Calculated properties

[ωB97M-V//ωB97X-D3(BJ)] gas-phase protolysis RuCp2 + CH3OH → Ru(CH3O)Cp + CpH (remark: this method missed its lab check on activation energies; the saddle lies below the separated products): Δ‡H at 298 K (singlet PES, referenced to separated reactants) = 204.0 kJ/mol
[HSE06+rVV10 on r2SCAN+rVV10 geometries] single W atom on freestanding monolayer 1H-MoSe2 with one Mo and its six coordinating Se atoms removed (remark: the same calculation in r2SCAN+rVV10 missed its lab check; the empty opening is metastable): −ΔE_ads at the most stable site, relative to the free atom = 8.58 eV, penetration transition-state energy vs. free atom = -7.11 eV, most favourable site energy, adatom on the perfect sheet taken as zero = -7.02 eV, transition-state energy for passing through the sheet, relative to an adatom on the pristine sheet = -5.55 eV